DFT results

At the DFT-r2SCAN level, the orthorhombic Y2Au(001) surface (space group Pnma, #62) shows a surface energy γ of 1.18 J/m2.